Simulation summary

O_i close to the Si(001)–SiO₂ boundary, 0.4 Å into the Si from interface 1, bonded to 2 Si at charge +2, bonded to 2 Si at charge -2 | TASK (remark: one site in one model; one charge is only metastable; includes a wider rearrangement of the stack; its rebonding leaves an atom further out short of a bond; the same calculation in HSE06 missed its lab check) | thermodynamic charge-state transition energy (-1/-2) from the top of the silicon valence band: 1.17 eV
Ge on Si's site near the interface of HfO2/SiO2 on Si(001), 1.2 Å into the amorphous SiO2 from interface 2, the first interface of SiO2 with HfO2, at a site bonded to 4 O | DFT-HSE06 (remark: one site in one model; one charge is only metastable; includes a wider rearrangement of the stack; this method missed its lab check) | thermodynamic charge-state transition energy (0/-1) from the top of the silicon valence band: 1.46 eV | trap depth below the Si conduction band, 0/-1 transition: -0.33 eV | trap energy ET − EV for the 0/-1 transition, with respect to the a-SiO₂ valence band: 5.05 eV | (0/-1) charge transition level below the CBM of amorphous SiO₂: 2.42 eV | trap energy ET − EV for the 0/-1 transition, with respect to the a-HfO₂ valence band: 4.65 eV | (0/-1) charge transition level below the CBM of amorphous HfO₂: 0.90 eV